Computed values

Formula	Symmetry	System	Functional	Remark	Result
HfZrO4	Pc	Mg on Hf's site next to Ta on Hf's site, polar orthorhombic phase, Hf and Zr in alternate (001) planes, charge -2, spin 1/2, about C1 symmetry, nucleus: Hf with 7 O at 2.04 to 2.27 Å, 3.8 Å from the atom with the most spin	HSE	-	net spin within the atom's Voronoi cell 0.005 electrons; d contribution to the site's PAW-sphere spin magnetisation 0.004 electrons
the aqueous cleavage of the Si-H bond of SiH(GeH3)2-H (a cluster model of SiGe) by water (helped by NH3)	-	3 further explicit waters, etchant at 1 mol/L, associative path	LC-ωPBE-D3(BJ)/SMD//B3LYP-D4	this method missed its lab check	relative Gibbs energy of the pre-reactive complex (25 °C, separated reactants as zero) 27.0 kJ mol⁻¹; G<sub>rel</sub> of the Si–O bond-forming, H-transfer transition state TS1 (25 °C, zero at separated reactants) 78.8 kJ mol⁻¹; free-energy difference at 25 °C (first intermediate, an adduct, minus separated reactants) 70.5 kJ mol⁻¹; Gibbs free energy of the second intermediate (bond cleaved, new group on the central atom) relative to the separated reactants at 25 °C 101.4 kJ mol⁻¹; relative free energy of the product complex (PC) at 25 °C, with the sum of the isolated reactants set to zero -30.1 kJ mol⁻¹
α-cristobalite SiO<sub>2</sub>(101) surface with 4.9 single silanol groups/nm²	-	reaction O-SiH(NMe2)2* + tBuOH → O-SiH(NMe2)(OtBu)* + HNMe2 (co-reactant's ligand exchange; following O-H* + SiH(NMe2)3 → O-SiH(NMe2)2* + HNMe2; the grafted Si is bonded to one O of the surface), 1.63 nm² cell	r2SCAN+rVV10	-	slab HOMO energy vs. vacuum before reaction -5.45 eV; E<sub>LUMO</sub> of the slab vs. vacuum (before the step) -1.02 eV; vacuum-referenced highest occupied level of the reacted slab once any volatile product has desorbed -5.41 eV; slab LUMO energy relative to vacuum after the reaction step (any gaseous product removed) -1.06 eV
the gas-phase abstraction Nb(CH3)3Cl2 + O → Nb(CH2)(CH3)2Cl2 + OH	-	-	r2SCAN-D4//ωB97X-D3(BJ)	the same calculation in ωB97M-V missed its lab check on transition metals' reaction enthalpies; a species has a lower, rearranged form	ΔH<sub>r</sub>(T = 298 K) -49.1 kJ mol⁻¹
amorphous GaZnO_x (Ga/Zn = 1/2)	-	O atom (bonded to 1 Ga and 3 Zn; 2.85 Å from the defect) at interstitial H (charge +1; as a hydroxyl; nearest metals Ga at 2.2 Å, Ga at 2.4 Å, Zn at 2.5 Å, Zn at 2.7 Å and Zn at 2.9 Å)	r²SCAN	such values missed their lab check; a learned potential made the glass; the sign means little, as η is near 1	C_Q (e²qQ/h) of ¹⁷O 1.80 MHz; quadrupolar asymmetry 0.99
orthorhombic titanium disilicide	#63	substitutional Re impurity at the Ti site (Re<sub>Ti</sub>), rich limits set by the pure elements or spontaneous vacancies, ignoring other compounds	r²SCAN	not checked against measurements	dissolution energy of Re from bulk Re (Ti-rich) 2.15 eV; dissolution energy of Re from bulk Re (Si-rich) 0.74 eV
amorphous InZnO_x (In/Zn = 1/2)	-	In atom (bonded to 5 O; 3.53 Å from the defect) at an O vacancy holding one H (charge +1; as H on metal; the missing O was bonded to 5 Zn; nearest metals Zn at 1.9 Å, Zn at 2.0 Å, Zn at 2.1 Å, Zn at 2.4 Å and Zn at 2.5 Å)	HSE06 on r2SCAN geometries	such values missed their lab check, which had only other elements; a learned potential made the glass	¹¹⁵In quadrupolar coupling constant C_Q -116 MHz
Cl/Si(100)-(2×1) with Cl-Si-Si-Cl dimers	-	etch step (*Si)2(*SiCl)CCl + Cl2(g) → (*Si)2CCl2 + *SiCl2 (Cl2 breaking the C-Si dimer bond; C in place of the reacting Si atom), 1.18 nm² cell	RPBE//r2SCAN+rVV10	not checked against measurements	binding energy of the reactant to the surface (negative if bound) 0.12 eV; ΔE<sub>rxn</sub> from isolated reactants to product 0.20 eV
the aqueous oxidation of the Si-Si bond of SiH-Si at a corner of a ten-atom cage cut from silicon and capped with H, as on a (111) face (a cluster model of silicon) by H2O2 with HCl	-	3 further explicit waters, etchant at 1 mol/L, its parts already together, one-step oxidation	ωB97M-V/SMD//B3LYP-D4	this method missed its lab check	gas-phase electronic component of the free-energy barrier at 25 °C 113.1 kJ mol⁻¹; implicit solvation term in ΔG‡ (25 °C) -36.9 kJ mol⁻¹; vibrational zero-point term in the activation Gibbs energy at T = 25 °C -0.5 kJ mol⁻¹; thermal correction to ΔH‡ at 25 °C (ZPE not included) 0.3 kJ mol⁻¹; −TΔS contribution to ΔG‡ at 25 °C 55.4 kJ mol⁻¹
GaN(0001)–HfO<sub>2</sub> interface structure	-	Ga atom (bonded to 3 N at 2.05 to 2.08 Å and 1 Hf at 2.96 Å; 3.8 Å from the defect's centre; 0.6 Å into the GaN from the interface at the Ga face (0001) of GaN) at an O vacancy (charge 0; 2.5 Å into the amorphous HfO2 from the interface at the Ga face (0001) of GaN) in a stack	r2SCAN ΔSCF on HSE06 geometries	atoms' shifts narrowly missed their lab check; one small model of the interface; atoms move off their sites	ΔBE(Ga 2p) vs. the interior average of defect-free GaN -1.06 eV
clean Ru(0001)	-	ordered monolayer of the phosphonic acid C12H27O3P (R-PO(OH)2 → RPO3H* + ½ H2, R = dodecyl), 3.17 molecules per nm², 1 per cell	optB88-vdW on rev-vdW-DF2 geometries	this kind of calculation missed its lab check; such changes were mostly too negative; noisy by about 0.05 eV	work function difference (coated minus uncoated) -2.04 eV
zircon-type ZrSiO<sub>4</sub>	-	substitutional N impurity at the O site (N<sub>O</sub>), charge +2, spin 1/2, about C1 symmetry, nucleus: Zr with 8 O at 2.04 to 2.53 Å, 3.43 Å from the atom with the most spin	r2SCAN on HSE06 geometries	a lower, rearranged state exists	⁹¹Zr quadrupole coupling constant C<sub>Q</sub> -44.1 MHz; net spin within the atom's Voronoi cell 0.005 electrons
cubic ruthenium monosilicide	#221	Mn diffusion by exchange with a vacancy, on Ru's site, paired with a vacancy of Ru	RPBE on r2SCAN geometries	not checked against measurements; an upper bound; sensitive to the numerical settings; activation energies built on it missed their lab check	migration energy for three-dimensional diffusion 3.71 eV; energy of the highest solute–vacancy exchange transition state above the lowest-energy solute–vacancy pair 3.71 eV
β-Si3N4(0001) with 6.0 NH2 and 6.0 NH per nm²	-	band of the scissor of NH2 bonded to Hf and Si (one mode per cell) at the reacting site after the step N-Hf(NH2)(NEtMe)2* + NH3 → N-Hf(NH2)2(NEtMe)* + HNEtMe (earlier: Hf(NEtMe)4 binds at N-H and loses NEtMe as HNEtMe, then NH3 replaces the grafted group's NEtMe with NH2, releasing HNEtMe), 1.5 nm² cell	GGA-PBEsol	not checked against measurements; the product may have lower forms; rough, from few k-points	in-plane infrared intensity I<sub>x</sub> + I<sub>y</sub> per cell 66 km/mol
rutile titanium dioxide	-	pair made of a substitutional Al impurity at the Ti site and the H interstitial (Al<sub>Ti</sub>–H<sub>i</sub>), charge -1, spin 1/2, about C1 symmetry	DD-PBE0 on HSE06 geometries	-	integrated spin density summed over all Al sites 0.00 electrons; integrated spin density summed over all H sites 0.00 electrons; integrated spin density summed over all O sites 0.04 electrons; integrated spin density summed over all Ti sites 0.96 electrons
gaseous GaCpMe2	-	name: (cyclopentadienyl)dimethylgallium	G0W0@ωB97X-D3(BJ)//ωB97X-D3(BJ)	not checked against measurements	binding energy of the occupied level numbered 2 from the HOMO, degenerate sets counted once 10.0 eV; binding energy of the occupied level numbered 3 from the HOMO, degenerate sets counted once 11.6 eV; binding energy of the occupied level numbered 4 from the HOMO, degenerate sets counted once 12.9 eV; binding energy of the occupied level numbered 5 from the HOMO, degenerate sets counted once 13.4 eV; binding energy of the occupied level numbered 6 from the HOMO, degenerate sets counted once 13.7 eV; binding energy of the occupied level numbered 7 from the HOMO, degenerate sets counted once 13.9 eV
monoclinic gallium oxide	-	substitutional Sb impurity at the Ga site (Sb<sub>Ga</sub>), on the Ga site with 6 O neighbours at a mean 2.00 Å, net spin 0 μB at charge +2 and 1 μB at charge +1	HSE	one charge is never the lowest (negative U)	(+1/+2) charge transition level above the VBM 3.76 eV; (+1/+2) charge transition level below the CBM 0.45 eV
amorphous InGaO_x (In/Ga = 1/5)	-	O vacancy holding one H (charge -1; with two electrons trapped on metals)	r²SCAN	not checked against measurements; a learned potential made the glass; with the core hole its sign may differ; some sites may ionize in a larger cell; some sites aren't minima in HSE06; some sites include a lasting rearrangement of the glass; most sites are probably less stable than at charge +1	scatter (1σ) of the initial-state O 1s binding-energy shift among 29 sites, each averaged over the O within 4 Å of the defect, relative to the same atoms without it 0.08 eV
monoclinic BiSbTe<sub>3</sub>	#10	Cl interstitial (Cl<sub>i</sub>), an ordered alloy	r2SCAN+rVV10	-	Cl–Te nearest-neighbour bond length for charge +1 2.68 Å
reaction Ta(NH3)Cp(CO)4* → TaCp(CO)4* + NH3* on N-terminated ε-TaN(10-11)	-	-	harmonic transition-state theory on RPBE//rev-vdW-DF2	-	log10 k<sub>fwd</sub> (s⁻¹) at 200 °C 7.6; log10 k<sub>fwd</sub> (s⁻¹) at 300 °C 8.6; log10 k<sub>fwd</sub> (s⁻¹) at 400 °C 9.4; log10 of the reverse rate constant in s⁻¹ at 300 °C, per site at unit coverages -3.7
Ta5N6	P63/mcm	Ca migration by the interstitial mechanism	r²SCAN	not checked against measurements; the ideal crystal is unstable in this method; a lower path may be missing; may be a little too low, as the path may rely on the cell's periodic images	energy barrier for migration parallel to [001] 8.08 eV; solution energy at the highest saddle point, relative to bulk Ca 8.14 eV
gas-phase dissociative ionization e⁻ + AsMe2(SiMe3) → AsMe(SiMe3) + CH3⁺ + 2 e⁻	-	-	B2GP-PLYP-D3(BJ)//ωB97X-D3(BJ)	not checked against measurements	thermochemical threshold E<sub>th</sub>(0 K) 12.39 eV
diffusion of Hf along the Σ11 (113)[1-10] symmetric tilt GB in fcc Rh	-	-	r²SCAN	this method missed its lab check	E<sub>m</sub>(Hf_Rh–V_Rh) along [1-10] 1.45 eV; E<sub>m</sub>(Hf_Rh–V_Rh) along [33-2] 2.26 eV
homogeneous gas reaction in which NbCl<sub>5</sub> and GeH<sub>4</sub> swap ligands to yield NbHCl<sub>4</sub> and GeH<sub>3</sub>Cl	-	-	CCSD(T)//ωB97X-D3(BJ)	not checked against measurements; its basis overbinds saddles with such heavy atoms, so the barrier is probably too low	ΔH‡(298 K) relative to separated reactants on the singlet surface 86.2 kJ mol⁻¹
antipolar orthorhombic (Pbca) ZrO2 with Ag on 6.25% of the cation sites and compensating vacancies on 4.69% of the O sites	-	stress-free, one quasi-random Zr30Ag2O61 cell	r2SCAN+rVV10	-	volume per cation site 33.86 Å3
initially bare Ag(111), after adsorbing 20.8 H per nm²	-	removal of one surface atom as Ag(g), 0.86 nm² cell	r2SCAN+rVV10	not checked against measurements; a rebuilt layer, which a real surface needn't reach; an upper bound	lowest removal energy found among the sites, with any ligands supplied by the surface 3.64 eV
AlCl2 adsorbed on Al/Cu-terminated η2-CuAl(001) (axes b < c < a)	-	-	rev-vdW-DF2	this method missed its lab check	ΔE<sub>f</sub> (vs. Al(s), HCl(g), H<sub>2</sub>(g)) -3.29 eV
an extra Ta atom in amorphous SiO2	-	charge +1, mean over cells	HSE06 on r2SCAN geometries	the same calculation in r2SCAN missed its lab check; a learned potential made the glass; a lower path may be missing; an electronic state is unsure	ΔE‡ for 10 Å migration from the lowest-energy site 3.64 eV
the reaction SiH3SiH2* → SiH3* + SiH2* on Si-terminated Mo3Si(110) precovered with 4.4 Cl per nm²	-	1.35 nm² cell	optB88-vdW//rev-vdW-DF2	the same calculation in rev-vdW-DF2 missed its lab check on clean surfaces' barriers; the layer rearranges into a higher form than its reference, and a lower one may exist; an adsorbate has partly split; an adsorbed state may be short-lived	activation barrier relative to the adsorbed reactant 0.31 eV
non-crystalline GeS<sub>2</sub>	-	reaction S-S + HCl → S-Cl + H-S of one molecule with one S-S bond, at one 2.06 Å bond picked as typical, with the attacked S bonded to 1 S and 1 Ge, and the leaving S to 1 S and 1 Ge at an angle of 95° to the bond	r2SCAN+rVV10	a learned potential made the glass	ZPVE contribution to the reactant-complex energy (w.r.t. the infinitely separated molecule and glass) 0.04 eV; ZPVE contribution to the reaction energy ΔE<sub>r</sub> (w.r.t. the gas-phase reactant and guest-free glass) 0.05 eV
amorphous indium gallium zinc oxide with an atomic ratio of In:Ga:Zn = 2:3:1	-	In atom (bonded to 6 O; 3.65 Å from the defect) at an O vacancy (charge 0; the missing O was bonded to 3 In; nearest metals In at 1.8 Å, In at 2.0 Å, In at 2.5 Å, Zn at 3.4 Å and Ga at 3.5 Å)	r²SCAN	such values missed their lab check, which had only other elements; a learned potential made the glass	¹¹⁵In quadrupolar coupling constant C_Q 122 MHz; quadrupolar asymmetry 0.53
the aqueous cleavage of the Zr-O bond of Zr(OH)2F-OZr(OH)3 (a cluster model of ZrO2) by HF with H3O⁺	-	3 further explicit waters, etchant at 1 mol/L, its parts already together, a path on which the metal first binds the new group	r2SCAN-D4/SMD//B3LYP-D4	this method missed its lab check; the change with temperature is unreliable; the metal has fewer neighbors than in many solids, so may react far more easily than its film; the metal may hold too few waters; ωB97M-V's barriers on metals are below measured ones; forms with a further bridge, which can be much lower, were left out	log10 of the reaction rate per bond in 1/s from the Eyring equation at 80 °C with the preassociated etchant complex at 1 M 5.9